Calculated properties

We ran PET-OMat-S (machine-learned potential) on CoTi (Pm-3m) and found that its atomic volume is 13 Å3/atom.

We ran DFT (PBE) on AuCuSn8 (#21) and found that its atomic volume is 25 Å3/atom.